Simulation summary

When Hf2N2Se (Immm, orthorhombic) is calculated with r2SCAN, the electron density of states mass is 1.3 m_e, the effective density of conduction states at 300 K is 3.5e+19 per cm³, the distance to the next conduction band is 0.56 eV, the hole mass is 0.51 m_e, the hole density of states mass is 0.81 m_e and the effective density of valence states at 300 K is 1.8e+19 per cm³.

We ran r²SCAN+rVV10 on Na2LiAsSe4 (I-4) and found that its electrons per atom (filled shells, As 4s) is 1.5, its band centre from the valence band top (filled shells, As 4s) is -12.29 eV, its electrons per atom (filled shells, As 4p) is 2.9, its electrons per atom (filled shells, Se 4p) is 4.7 and its band centre from the valence band top (filled shells, Se 4p) is -1.80 eV.

When CrSO4·3H2O (Cc, monoclinic) is calculated with r²SCAN+U, the electron density of states mass is 15 m_e, the effective density of conduction states at 300 K is 1.5e+21 per cm³, the distance to the next conduction band of its spin is 0.00 eV, the hole density of states mass is 27 m_e, the effective density of valence states at 300 K is 3.6e+21 per cm³ and the distance to the next valence band of its spin is 0.00 eV.

When Y2Pd5Au (Pbam, orthorhombic) is calculated with r2SCAN, the interband ε2 (0.5 eV) is 3.5, the interband ε2 (0.75 eV) is 1.4, the interband ε2 (1 eV) is 2.6, the interband ε2 (1.25 eV) is 7.6, the interband ε2 (1.5 eV) is 13 and the interband ε2 (2 eV) is 27.

When Hf3TiAl8 (R3m) is calculated with r2SCAN, the permittivity at 633 nm (ε1) is 5.6 and the permittivity at 633 nm (ε2) is 32.

When Na2CaOsO6 (P21/c, monoclinic) is calculated with r2SCAN, the energy above hull is 0.0 meV/atom, the cohesive energy is 4.75 eV/atom, the density is 4.91 g/cm³ and the formation energy with spin-orbit coupling is -1.806 eV/atom.

When CuZn5 (Cm) is calculated with r2SCAN, the reflectance (450 nm) is 75 %, the reflectance (550 nm) is 69 %, the reflectance (633 nm) is 66 % and the reflectance (650 nm) is 65 %.

When huntite-type YSc3(BO3)4 is calculated with HSE06, the calculated band gap is 6.57 eV.

When Co3Ni (Pm-3m, cubic) is calculated with r2SCAN, the log moment slope with log volume is 0.54 and the hydrostatic bulk modulus is 214 GPa.

We ran HSE06 on Rb3MoH7 (Fmm2, orthorhombic) and found that its sizes of the largest moments within atomic spheres (Mo) is 0.78 μB.

When BaSrSn (F-43m) is calculated with r2SCAN, the energy above hull is 68 meV/atom, the cohesive energy is 3.09 eV/atom, the density is 4.09 g/cm³ and the formation energy with spin-orbit coupling is -0.725 eV/atom.

When Ba3UHf2O9 (P-3m1, trigonal) is calculated with r²SCAN+U, the electron density of states mass is 0.91 m_e, the effective density of conduction states at 300 K is 2.2e+19 per cm³, the distance to the next conduction band of its spin is 0.00 eV, the distance to the conduction bottom of the other spin is 0.14 eV, the hole mass is 5.1 m_e and the hole density of states mass is 3.4 m_e.

When RbNa2Si17 (Fd-3m, cubic) is calculated with r2SCAN, the permittivity at 633 nm (ε1) is 7.9 and the permittivity at 633 nm (ε2) is 1.2.

We ran r2SCAN on BiInIrO6 (P-31c, trigonal) and found that its quadrupole coupling size (In) is 117 MHz, its highest NQR line (In) is 19.5 MHz, its field gradient Vzz (O) is 7.30 ×10²¹ V/m², its field gradient's asymmetry (O) is 0.83, its quadrupole coupling size (O) is 4.52 MHz and its highest NQR line (O) is 1.23 MHz.

When C7H7KO6S (P-1, triclinic) is calculated with r²SCAN + SOC, the valence spin splitting is 0.00 meV, the valence spin splitting coefficient α is 0.00 eV Å, the conduction spin splitting is 0.00 meV and the conduction spin splitting coefficient α is 0.00 eV Å.

We ran r2SCAN on HfZr2Ni3PdAs4 (Pm, monoclinic) and found that its mean Bader charge (Hf) is 1.61 e, its mean Bader charge (Zr) is 1.65 e, its mean Bader charge (Ni) is -0.17 e, its mean Bader charge (Pd) is -0.50 e and its mean Bader charge (As) is -0.97 e.

We ran r2SCAN on CaPtH2F8 (C2/m, monoclinic) and found that its r2SCAN gap without the coupling is 3.11 eV.

We ran r2SCAN on CaSn(BO3)2 (R-3) and found that its bulk modulus is 129 GPa.

When SnIrTe4 (C2/m) is calculated with r²SCAN+rVV10, the band centre from the Fermi level (filled shells, Te 5s) is -11.39 eV, the electrons per atom (filled shells, Te 5p) is 4.1 and the band centre from the Fermi level (filled shells, Te 5p) is -3.10 eV.

When CuMnIrO6 (C2/c, monoclinic) is calculated with r²SCAN+U, the electron mass (at 23° from [10−1]) is 1.0 m_e, the electron mass (along b) is 3.9 m_e and the electron mass (at 8° from [101]) is 7.4 m_e.

We ran r2SCAN on TiFe4Si3 (P4/mmm, tetragonal) and found that its electron mass (in the ab plane) is 2.7 m_e and its electron mass (along c) is 3.2 m_e.

When WMo3Se2S6 (P-6m2, hexagonal) is calculated with r²SCAN+rVV10, the gap slope with pressure is -28.9 meV/GPa, the calculated gap slope with log volume is 1.17 eV, the calculated least direct gap slope with log volume is -1.75 eV and the hydrostatic bulk modulus is 40.5 GPa.

When Zr6Au5In (Immm, orthorhombic) is calculated with r2SCAN, the net moment is 0.00 μB per atom.

When Chevrel phase InMo6Se8 (R-3) is calculated with r2SCAN, the mean Bader charge (In) is 0.80 e, the mean Bader charge (Mo) is 0.86 e and the mean Bader charge (Se) is -0.74 e.

When Pd9Ag2Au (P4/mmm, tetragonal) is calculated with r2SCAN, the calculated band gap with spin-orbit coupling is 0.00 eV.

When Pu2HfH6 (Immm) is calculated with r2SCAN, the calculated band gap with spin-orbit coupling is 0.00 eV.

When BiPtGaO6 (P-31c) is calculated with HSE06, the calculated band gap is 0.10 eV.

We ran r2SCAN on V4W3Cr2 (C2/m, monoclinic) and found that its resistivity times mean free path along worst axis is 8.67 ×10⁻¹⁶ Ω m².

When PdGeSeS2 (C2/m, monoclinic) is calculated with r²SCAN+rVV10, the elastic constant (C11) is 36.1 GPa, the elastic constant (C12) is 11.3 GPa, the elastic constant (C13) is 11.8 GPa, the elastic constant (C22) is 140 GPa, the elastic constant (C23) is 20.1 GPa and the elastic constant (C33) is 35.0 GPa.

When SrFe4Am3O12 (Pm, monoclinic) is calculated with r²SCAN+U, the magnetisation is 0.84 T and the spin polarisation at Fermi level is 100 %.

When Na2InVCl6 (P1, triclinic) is calculated with r²SCAN+U+rVV10, the electron mass (at 13° from [101]) is 2.5 m_e, the electron mass (at 25° from [1−1−1]) is 8.2 m_e and the electron mass (at 14° from [11−1]) is 21 m_e.

When AuAlS2 (P2/c, monoclinic) is calculated with r2SCAN, the distance to the next valence band is 1.78 eV.